With r²SCAN, we obtain for an O atom (bonded to 2 In, 1 Ga and 1 Zn; 3.38 Å from the defect) at interstitial H (charge -1; as a hydroxyl; nearest metals Zn at 2.2 Å, Zn at 2.4 Å, In at 2.8 Å, Ga at 2.9 Å and Zn at 3.1 Å) in amorphous InGaZnO<sub>4</sub> (remark: such values missed their lab check; a learned potential made the glass; metals trap two of the electrons, and in HSE06 such forms are almost never as stable as charge +1; includes a lasting rearrangement of the glass) a ¹⁷O quadrupolar coupling constant C_Q of 3.61 MHz and an asymmetry η<sub>Q</sub> of the quadrupole coupling tensor of 0.79.